r2SCAN gives Ag5PS4Cl2 (space group No. 38) a largest Pockels coefficient of 5.84 pm/V, a largest n3r of 74.8 pm/V and a largest n3r over the permittivity along the field of 7.08 pm/V.

r2SCAN predicts that La2ZnTi2O8 (space group P-4m2) has a largest Pockels coefficient of 0.99 pm/V, a largest n3r of 10.6 pm/V and a largest n3r over the permittivity along the field of 0.67 pm/V.

r2SCAN gives MgZnS2 (space group No. 33) a largest Pockels coefficient of 0.42 pm/V, a largest n3r of 4.06 pm/V and a largest n3r over the permittivity along the field of 0.53 pm/V.

r²SCAN and r²SCAN+rVV10 gives SrAu2SnSe4 (space group No. 23) a largest Pockels coefficient of 2.89 pm/V, a largest n3r of 51.9 pm/V and a largest n3r over the permittivity along the field of 3.98 pm/V.

r²SCAN and r²SCAN+rVV10 predicts that MgCdSe2 (space group No. 160) has a largest Pockels coefficient of 2.75 pm/V, a largest n3r of 32.8 pm/V and a largest n3r over the permittivity along the field of 4.09 pm/V.

r2SCAN gives BaAl2GeS6 (space group No. 1) a largest Pockels coefficient of 4.40 pm/V, a largest n3r of 46.9 pm/V and a largest n3r over the permittivity along the field of 3.88 pm/V.

r2SCAN gives ZnIn2TiO6 (space group No. 146) a largest Pockels coefficient of 15.1 pm/V, a largest n3r of 143 pm/V and a largest n3r over the permittivity along the field of 5.35 pm/V.

r2SCAN gives SrCaLaBiO6 (space group Pc) a largest Pockels coefficient of 3.97 pm/V, a largest n3r of 34.2 pm/V and a largest n3r over the permittivity along the field of 1.63 pm/V.

r2SCAN gives Cu4TiTe4 (space group No. 121) a largest Pockels coefficient of 4.04 pm/V, a largest n3r of 164 pm/V and a largest n3r over the permittivity along the field of 13.0 pm/V.

r²SCAN and r²SCAN+rVV10 predicts that MgZnTe2 (space group No. 156) has a largest Pockels coefficient of 2.63 pm/V, a largest n3r of 41.9 pm/V and a largest n3r over the permittivity along the field of 4.73 pm/V.

r2SCAN gives GaO (space group No. 92) a largest Pockels coefficient of 0.33 pm/V, a largest n3r of 2.45 pm/V and a largest n3r over the permittivity along the field of 0.36 pm/V.

r²SCAN and r²SCAN+rVV10 predicts that Mg3HgTe4 (space group P-43m) has a largest Pockels coefficient of 7.37 pm/V, a largest n3r of 116 pm/V, a largest n3r over the permittivity along the field of 11.7 pm/V and a refractive index of 2.508.